Simulation summary

| Crystal | Symmetry | Theory | Result |
|---|---|---|---|
| W2ON2 | R3m, rhombohedral | r²SCAN+rVV10 | energy of formation -0.8 eV/atom |
| FeSeS | P21/c | r²SCAN | shear modulus 116.1 GPa; Young's modulus 272 GPa |